PBEsol predicts that TaNbGa6 in P4/mmm has a volume per atom of 15.5 A^3/atom.
PBE predicts that FeCoB2 in P2_1/m, monoclinic (-0.75% axial strain in the [010] direction) has a volume per atom of 7.8 A^3/atom.
PBEsol gives ordered CoGe0.25Si0.75 in R3, rhombohedral (-1% equibiaxial strain in (10-10)) a volume per atom of 10.8 A^3/atom.
PET-MAD-S 1.6+D3(BJ) (machine-learned potential) gives MgGaAlSe4 in I-4 (at 2 GPa) a volume per atom of 23.9 A^3/atom.